Computed values

| Crystal | Space group | Functional | Incompressibility [GPa] |
|---|---|---|---|
| KPt2In2 | I4/mmm, No. 139 | r2SCAN+rVV10 | 82 |
| FeNiP6 | C2/m | r²SCAN | 150 |
| tetragonal Pt3Al | P4/mbm, No. 127 | r²SCAN | 242 |
| cadmium pyrovanadate (Cd2V2O7) | Fd-3m, No. 227 | r2SCAN+U | 196 |